With r²SCAN-D4//ωB97X-D3(BJ), we obtain for the gas-phase dissociative ionization e⁻ + Hf(NH2)(NMe2) → Hf(NH2)⁺ + NMe2 + 2 e⁻ (remark: not checked against measurements) a 0 K thermochemical threshold energy of 9.88 eV.